Computed values

We ran HSE03 on intermetallic LiLaSn2 (100) [Cmcm] (11.3 Å film) and found that its electron work function is 3.29 eV.
When intermetallic NbNi2Al5 (100) [I4/mmm] (5.9 Å film) is calculated with r²SCAN+rVV10, the electron work function is 4.53 eV.
We ran HSE06 hybrid DFT on the (100) surface of Cu2AlTeSe2 [Cmc21] (17.7 Å film) and found that its electron work function is 5.88 eV.
When intermetallic TiW3 (0001) [R-3m] (3.7 Å film) is calculated with r2SCAN meta-GGA, the electron work function is 3.69 eV.
When the (100) surface of Ti4Mo [I4/m] (10.7 Å film) is calculated with HSE06 hybrid DFT, the electron work function is 3.75 eV.
We ran HSEsol on a 2D sheet of MnAsS4 [C2/m] (2 layers) and found that its electron work function is 5.74 eV.
When a 2D sheet of titanium telluride Ti3Te2 [I4/mmm] (2 layers) is calculated with r²SCAN+rVV10, the electron work function is 4.20 eV.
When rock-salt scandium monoselenide (110) [Fm-3m] (21.0 Å film) is calculated with DFT (PBEsol), the electron work function is 3.21 eV.
When a (311) film of NiSi2 (about 15 Å thick, with Al for the outermost Si) is calculated with DFT (PBEsol), the electron work function is 4.77 eV.
When intermetallic IrCo4 (101) [I4/mmm] (7.6 Å film) is calculated with HSE06 hybrid DFT (remark: doubtful), the electron work function is 4.43 eV.
We ran mBEEF on a (10-11) thin film of vanadium diboride (about 8 Å thick, with Ti for the outermost V) and found that its electron work function is 4.52 eV.
When the (010) surface plane of gold indium antimonide Au3In2Sb [Cmcm] (11.1 Å film) is calculated with DFT (PBEsol), the electron work function is 4.24 eV.
When triuranium silicide (101) [I4/mcm] (4.8 Å film) is calculated with DFT (PBEsol), the electron work function is 3.68 eV.
We ran HSE06 hybrid DFT on the (010) surface plane of palladium copper germanide Pd6Cu5Ge [Cmmm] (6.3 Å film) and found that its electron work function is 4.73 eV.
Experiment gives PbS (Fm-3m) a work function of 4.8 eV. We ran revTPSS on lead(II) sulfide (11-20) [P63/mmc] (6.1 Å film) and found that its electron work function is 4.26 eV.
We ran HSE06 hybrid DFT on a (10-10) thin film of calcium rhodium indium germanide Ca3RhIn3Ge2 (about 13 Å thick (on the ordered crystal's own axes), with Y for the outermost Ca) and found that its electron work function is 3.49 eV.